First-principles data

Crystal  Theory  Remark  log10 of the rate constant of the forward reaction in s⁻¹ at 200 °C  log10 of the rate constant of the forward reaction in s⁻¹ at 300 °C  log10 of the rate constant of the forward reaction in s⁻¹ at 400 °C  Base-10 logarithm of the per-site reverse rate constant in s⁻¹ at 300 °C and unit coverages
the reaction MoOF* → MoF* + O* on Mo(110)  harmonic transition-state theory on rev-vdW-DF2  this method missed its lab check on barriers  5.5  6.8  7.6  5.6